Calculated properties

1. BaCaCdAg [Amm2]: DFT-PBEsol formation energy from the elements -0.25 eV atom⁻¹
2. LiScIrSb [F-43m]: DFT-r2SCAN formation energy from the elements -0.91 eV atom⁻¹